HSE06 ΔSCF on r²SCAN+rVV10 geometries gives a C atom (in a molecule with no bond to the surface; bonded to 3 H and C) of intact adsorbed BuPO3H2 on amorphous SiO2 with 4.1 OH groups/nm² (0.69 nm⁻² coverage) (remark: its lab check passed, but had no case like this; one small patch, and a learned potential made the glass; the surface is metastable, as it has a lower form) a C 1s binding energy (referenced to the vacuum level of the adsorbate-free surface, calibrated to one measured line) of 289.78 eV.